Formula & Space group & System & Theory & Remark & Result \\
\hline
six-coordinate site of α-AlF3(01-12) & - & top Al atom (originally bonded to 6 F) carrying 2 OH (the surface has 2 F fewer), A = 1.92 nm² per surface cell & r2SCAN+rVV10 & - & Bader charge of the Al atom 2.64 e; total Bader charge of the ligands -1.68 e; outward displacement of the Al atom 0.08 Å; length of the Al atom's shortest bond to the surface 1.87 Å; number of the Al atom's remaining bonds to the surface 3 \\
cubic ordered Mg0.75Cd0.25Te & #215 & Al_Cd center, alloy with ordered site occupancies & r2SCAN+rVV10 & this charge state isn't settled & Bader charge of the Al atom (defect charge +1) 2.01 e; Bader charge of the Al atom (defect charge -1) 0.67 e \\
MgZn3Se4 & P-43m & interstitial Al, an ordered alloy & r²SCAN & the guest may have taken a host atom's site & Bader charge of the Al atom (defect charge +1) 2.17 e \\